Computed values

PBE predicts that NaLiMn2O4 (P2) (-3% uniaxial strain along [001]) has a hole mass (harmonic mean over directions) of 0.952 m_e and a largest spin moment on one atom of 3.724 μB.

PBE predicts that InAlPAs (P3m1) (-1.6% biaxial strain in the (0001) plane) (remark: without LO-TO splitting) has a highest zone-center phonon of 381 cm-1.